1. orthorhombic NbCoP (space group Pnma, orthorhombic): r2SCAN with spin-orbit coupling in second variation r2SCAN m_orb at the site with the largest local moment 0.028 μ_B
2. AcMnGe (space group I41md): r2SCAN with spin-orbit coupling in second variation r2SCAN m_orb at the site with the largest local moment -0.009 μ_B
3. LiMn2Ir4Ga (space group R-3m): r2SCAN with spin-orbit coupling in second variation r2SCAN m_orb at the site with the largest local moment 0.079 μ_B
4. rhombohedral FeMoF6 (space group R-3, rhombohedral): r2SCAN with spin-orbit coupling in second variation r2SCAN m_orb at the site with the largest local moment 0.027 μ_B
5. rhombohedral Ba3BiMnF5 (space group R-3m, rhombohedral): r2SCAN with spin-orbit coupling in second variation r2SCAN m_orb at the site with the largest local moment 0.057 μ_B
6. tetragonal CrWF6 (space group I4/m, tetragonal): r2SCAN with spin-orbit coupling in second variation r2SCAN m_orb at the site with the largest local moment -0.016 μ_B
7. hexagonal RbCr2AsSe2 (space group P-6m2, hexagonal): r2SCAN with spin-orbit coupling in second variation r2SCAN m_orb at the site with the largest local moment -0.003 μ_B